Calculated properties

- Al$_5$Mo (P6$_3$22, hexagonal): r2SCAN meta-GGA N(E) within ~0.4 eV of E$_F$ 0.184 states/eV per atom
- Nb$_5$Te$_4$ (I4/m, tetragonal), Al$_{Nb}$ (7-fold site), 20% Al doping: r2SCAN+SOC N(E) within ~0.4 eV of E$_F$ 0.510 states/eV per atom
- Pd$_8$SSi$_2$ (P-1, triclinic), Va$_{Si}$ (q = 0), periodic cell with 33 atoms: HSE06 hybrid DFT N(E) within ~0.4 eV of E$_F$ 0.330 states/eV per atom
- Nb12Al3Sn (Pmmm), neutral Nb-on-Al antisite (site 2 of 2), 32-atom cell: HSEsol N(E) within ~0.4 eV of E$_F$ 0.818 states/eV per atom
- Ni$_2$Si$_2$Zr (I4/mmm, tetragonal): OFR2 N(E) within ~0.4 eV of E$_F$ 0.609 states/eV per atom
- Mo$_2$Ta$_5$W$_5$ (C2/m, monoclinic), Va$_{Ta}$ (q = 0) (next to 2 Mo, 2 Ta and 4 W), periodic cell with 36 atoms: HSE06 hybrid DFT N(E) within ~0.4 eV of E$_F$ 0.510 states/eV per atom
- Ca$_2$Mg$_9$Sr (R-3m, rhombohedral), Sc$_{Ca}$, 1 in every 8 substituted: LDA+U N(E) within ~0.4 eV of E$_F$ 0.664 states/eV per atom
- ordered In$_{0.5}$Ga$_{0.375}$Al$_{0.125}$Se (P-42m, tetragonal), Al$_{In}$ (q = 0), periodic cell with 32 atoms: MS-PBEl N(E) within ~0.4 eV of E$_F$ 0.126 states/eV per atom
- CrPt$_6$Sb (P4/mmm, tetragonal), Cr$_{Sb}$ (q = 0), periodic cell with 32 atoms: HISS N(E) within ~0.4 eV of E$_F$ 0.318 states/eV per atom, spin polarisation in the vicinity of the Fermi level -4.71 %, M$_{tot}$ per cell 24.02 μB, largest single-site spin moment (m$_{max}$) 3.449 μB
- LaPdRuY (F-43m, cubic), Ag$_{Ru}$, 1 in every 8 substituted: r2SCAN meta-GGA N(E) within ~0.4 eV of E$_F$ 0.497 states/eV per atom
- Sr3Cu2Ga7 (C2/m), Ni substituting for Cu, 1 in 6: GGA-PBEsol N(E) within ~0.4 eV of E$_F$ 0.409 states/eV per atom
- xifengite (Fe$_5$Si$_3$): AM05 N(E) within ~0.4 eV of E$_F$ 0.946 states/eV per atom, spin polarisation in the vicinity of the Fermi level -33.22 %, largest single-site spin moment (m$_{max}$) 1.673 μB [measured: ordered moment = 1.55 μB (Mn5Si3 type, for Fe, other of two inequivalent Fe sites)]